Computed values

According to DFT-r2SCAN, Sb solute at the Σ9(221)[1-10] STGB in fcc Cu (1 solute atom per 0.77 nm²) (remark: this method missed its lab check) has an E_seg at the most favorable segregation site, relative to a substitutional site in bulk Cu (negative if bound) of -0.39 eV.